When the Pt-Co-Al compound Pt2CoAl3 (P4/mmm) (-1.5% [110] uniaxial strain) is calculated with PET-OMAD-S (machine-learned potential), the volume per atom is 13.2 Å³/atom.
We ran HSE06 hybrid DFT on the V-Mo compound V4Mo (R-3m) (pressure: 4 GPa) and found that its volume per atom is 13.2 Å³/atom.
We ran GGA-PBEsol on Co4Ni5 (I4/mmm) and found that its volume per atom is 10.4 Å³/atom.
When half-Heusler TiPtGe (F-43m) (at 5 GPa) is calculated with HSE06 hybrid DFT, the volume per atom is 16.9 Å³/atom.
When MgPb3SnS5 (magnesium lead tin sulfide) (R3m) (-2.4% [0001] uniaxial strain) is calculated with GGA-PBEsol, the volume per atom is 23.5 Å³/atom.
We ran HSE06 hybrid DFT on the Au-Ni-Sn compound Au2Ni3Sn2 (R-3m) and found that its volume per atom is 15.6 Å³/atom.
We ran HSEsol on BaSr3Ni4Si4 (barium strontium nickel silicide) (I4mm) ((100)-plane biaxial strain: +0.75%) and found that its volume per atom is 23.9 Å³/atom.
When SrS2 (I4/mcm) is calculated with GGA-PBEsol, the volume per atom is 23.1 Å³/atom.